{"compound": "orthorhombic PdCrV2", "space_group": "Ama2", "method": "DFT (LDA)", "DOS within ~0.4 eV of E_F [states/eV per atom]": 1.420, "largest local spin magnetic moment μ_spin [μ_B]": 0.000}
{"compound": "triclinic V2NiF12", "space_group": "P-1", "system": "2D sheet, 1-layer slab", "method": "DFT-HSE06", "largest local spin magnetic moment μ_spin [μ_B]": 1.795}
{"compound": "(100)-oriented tetragonal Sn2CuPdLa surface", "space_group": "P4/nmm", "system": "4.5 Å thick film", "method": "DFT-PBEsol", "DOS within ~0.2 eV of E_F [states/eV per atom]": 0.755}
{"compound": "tetragonal AlGa2LaMg", "space_group": "I-4m2", "system": "neutral Mg vacancy, vs. pure elements, 25 atoms/cell", "method": "OFR2", "remark": "doubtful: it includes the strain energy of another functional's geometry", "E_f [eV]": 1.04}
{"compound": "(100)-oriented orthorhombic Zn6Ca5Sr surface", "space_group": "Cmmm", "system": "7.8 Å thick film", "method": "DFT-r2SCAN", "⟨d_NN⟩ [Å]": 3.102, "film thickness measured between the outermost atomic centers [Å]": 5.790, "min. internuclear distance [Å]": 2.981}
{"compound": "orthorhombic In7P6As", "space_group": "Imm2", "system": "Ge-on-P substitution (site 3 of 3), site fraction 1/12", "method": "DFT-r2SCAN", "lattice parameter a [Å]": 4.215, "cell length b [Å]": 29.55, "c [Å]": 5.923, "⟨d_NN⟩ (dopant site, 4-fold coordination) [Å]": 2.601, "per-atom volume change ΔV/V_0 [%]": 0.861}
{"compound": "Mg4Zr5", "space_group": "I4/mmm", "system": "(100) surface, 4.7 Å film", "method": "EAM (force field)", "surface energy [J/m2]": 1.41}
{"compound": "Bi2Se2Te", "system": "S-on-Se substitution (3-fold site) in a sheet, x_S = 12.5%", "method": "DFT-HSE06", "remark": "doubtful", "E_vac − E_VBM [eV]": 5.81}
{"compound": "triclinic AuSb2F12", "space_group": "P-1", "method": "SCAN+rVV10", "calculated band gap [eV]": 0.00}
{"compound": "cubic Cu3PSe4", "space_group": "P-43m", "system": "Sb-on-Se substitution, site fraction 1/16", "method": "PBEsol+D3", "DOS within ~0.4 eV of E_F [states/eV per atom]": 0.404}
{"compound": "rhombohedral Pd3RhTe6", "space_group": "R3", "system": "neutral H interstitial, 30-atom supercell", "method": "TM", "DOS within ~0.4 eV of E_F [states/eV per atom]": 0.523}
{"compound": "triclinic Ga2In5AsSb6", "space_group": "P1", "system": "neutral As-on-Ga antisite defect (next to 4 Sb), vs. pure elements, 28 atoms/cell", "method": "MACE-MPA-0+D3(BJ) (machine-learned potential)", "E_f [eV]": 1.13}